one C atom on free-standing graphene with a six-atom hole (one ring) whose 6 rim atoms each carry one H, where it lands; r²SCAN+rVV10; highest harmonic vibrational frequency of the guest (sheet fixed): 1520 1/cm; wavenumber of the guest's 2nd highest vibration in the harmonic approximation (sheet immobilised): 576 1/cm; harmonic wavenumber ν̃ of the 3rd highest guest mode (rigid sheet): 379 1/cm
one Br atom on free-standing graphene with a four-atom hole (one C and its three neighbours), at the saddle point for passage through the sheet; r²SCAN+rVV10 (remark: bonds of the sheet break open); highest harmonic vibrational frequency of the guest (sheet fixed): 347 1/cm; wavenumber of the guest's 2nd highest vibration in the harmonic approximation (sheet immobilised): 283 1/cm
free-standing 1H-WSe2 monolayer with one top-face Se monovacancy and a single He atom on the sheet, at the saddle point for passage through the sheet; r²SCAN+rVV10; highest harmonic vibrational frequency of the guest (sheet fixed): 895 1/cm; wavenumber of the guest's 2nd highest vibration in the harmonic approximation (sheet immobilised): 834 1/cm; imaginary frequency νi of the reaction-coordinate mode (fixed membrane): 162 1/cm
one Cl atom on free-standing graphene with a divacancy whose 4 rim atoms each carry one H, at the landing position; r²SCAN+rVV10; highest harmonic vibrational frequency of the guest (sheet fixed): 270 1/cm; wavenumber of the guest's 2nd highest vibration in the harmonic approximation (sheet immobilised): 130 1/cm; harmonic wavenumber ν̃ of the 3rd highest guest mode (rigid sheet): 125 1/cm